DFT results

Crystal & Symmetry & Case & Functional & Remark & Result & measured \\
\hline
rhombohedral CoPdNi2 & R3m, #160 & - & DFT (r2SCAN) & without LO-TO splitting & highest-frequency Γ mode without LO–TO splitting 296 1/cm & - \\
orthorhombic ZrTi3N2 & Imma, #74 & - & hybrid DFT (HSE06) & - & N(E) within ~0.4 eV of E_F 0.355 states/eV per atom & - \\
rhombohedral Nb3Mo3Al2 & R32, #155 & - & hybrid DFT (HSE06) & - & ΔH_f -0.26 eV atom⁻¹ & - \\
triclinic In4S2TeSe3 & P1, #1 & - & DFT (PBEsol) & doubtful & ε_∞ (isotropic average) 8.276; static refractive index n(0) averaged over directions 2.877 & - \\
SrRh2As2 & I4/mmm & +3.6% uniaxial strain along [001] & CHGNet 0.3.0 (machine-learned potential) & - & ΔE vs. the undeformed cell 2.613 meV per atom; uniaxial stress σ (positive in tension) 1.138 GPa & - \\
tetragonal SrLa2Te2F4 & I4/mmm, #139 & at the lattice parameters of SrLa2Se2F4 & DFT (r2SCAN) & - & lowest zone-center optical phonon frequency (negative if imaginary) 70.45 1/cm & - \\
rhombohedral Ta3Mo4 & R3m, #160 & - & DFT (r2SCAN) & - & intrinsic resistivity at 300 K 6.3 uOhm cm & - \\
TaNbMo4 & P-3m1 & - & hybrid DFT (HSE06) & - & volume per atom 16.1 Å^3/atom & - \\
orthorhombic Mg5SeS2Te2 & Imm2, #44 & - & MS0 & - & volume per atom 27.4 Å^3/atom & - \\
Ag2CdGeSe2Te2 & C2 & - & DFT (PBEsol) & - & lowest zone-center optical phonon frequency (negative if imaginary) 27.76 1/cm & - \\
hexagonal yttrium nitride & P6_3/mmc, #194 & applied [1-100]–[11-20] shear of +1.5% & DD-r2SCANH & - & calculated E_g 1.95 eV & unstrained YN (Fm-3m): band gap = 1.5 eV \\
α-quartz GeO2 & P3121 & - & hybrid DFT (HSE06) & - & calculated lowest direct band-gap energy E_dir 5.522 eV & band gap = 6.6 eV (hexagonal, quartz type) \\